PBE gives Rb2CeCl6 (space group #225) a magnetic moment of 0.00 μB/atom.
r²SCAN+U predicts that FeVF6 (space group Fm-3m) has a magnetic moment of 0.38 μB/atom.
r²SCAN+U+rVV10 gives VF4 (vanadium(IV) fluoride) (space group #43) a magnetic moment of 0.00 μB/atom.
r2SCAN predicts that MgAu2O4 (space group #88) has a magnetic moment of 0.00 μB/atom.
r2SCAN predicts that RaCO3 (radium carbonate) (space group #186) has a magnetic moment of 0.00 μB/atom.
r2SCAN predicts that Fe3ZrN4 (space group #221) has a magnetic moment of 0.00 μB/atom.
r²SCAN+rVV10 predicts that SrCaMn4N4 (space group #164) has a magnetic moment of 0.00 μB/atom.
PBE gives Cu4FeS10 (space group #12) a magnetic moment of 0.00 μB/atom.